Calculated properties

[r2SCAN+rVV10 shifted to the HSE06 gap] C11H7ClO3 [P-1]: absorption threshold for vertical transitions at α = 1 μm⁻¹ = 4.32 eV, computed E_onset − Eg = 0.45 eV, absorption threshold for vertical transitions at α = 10 μm⁻¹ = 4.41 eV, coefficient of direct absorption for 589 nm light = 0.00 per μm, ideal solar cell efficiency for a 0.5 μm thick absorber with direct absorption only = 0.0 %
[r2SCAN shifted to the HSE06 gap] Sr₃P₃N₇ [P2/c]: absorption threshold for vertical transitions at α = 1 μm⁻¹ = 4.68 eV, computed E_onset − Eg = 0.14 eV, absorption threshold for vertical transitions at α = 10 μm⁻¹ = 5.51 eV, coefficient of direct absorption for 589 nm light = 0.00 per μm, ideal solar cell efficiency for a 0.5 μm thick absorber with direct absorption only = 0.0 %
[r2SCAN+rVV10 shifted to the HSE06 gap] Na₃La₂HoSe₆ [C2/m] (remark: 4f levels left out): absorption threshold for vertical transitions at α = 1 μm⁻¹ = 3.42 eV, computed E_onset − Eg = 0.63 eV, absorption threshold for vertical transitions at α = 10 μm⁻¹ = 3.50 eV, coefficient of direct absorption for 589 nm light = 0.00 per μm, ideal solar cell efficiency for a 0.5 μm thick absorber with direct absorption only = 1.6 %
[r2SCAN+U shifted to the HSE06 gap] MnSc2CrO6 [P21/c]: absorption threshold for vertical transitions at α = 1 μm⁻¹ = 3.44 eV, computed E_onset − Eg = 0.29 eV, absorption threshold for vertical transitions at α = 10 μm⁻¹ = 3.66 eV, coefficient of direct absorption for 589 nm light = 0.00 per μm, ideal solar cell efficiency for a 0.5 μm thick absorber with direct absorption only = 1.8 %